First-principles data

1. the aqueous cleavage of the Ge-F bond of [GeF5-F]²⁻ by water, 3 further explicit waters, in pure water, dissociative path: r2SCAN-D4/SMD//B3LYP-D4 (remark: this method missed its lab check; continuum solvation is poor at so high a charge) G_rel of the reactant complex (RC) at 25 °C, with the infinitely separated reactants set to zero 0.0 kJ mol⁻¹, Gibbs energy of the first transition state relative to the separated reactants (Ge-F breaks, 25 °C) 85.3 kJ/mol, G(intermediate) − G(separated reactants) at 25 °C (bond cleaved, no new bond in its place) 82.8 kJ mol⁻¹, ΔG of the product complex vs. separated reactants (25 °C) 20.1 kJ mol⁻¹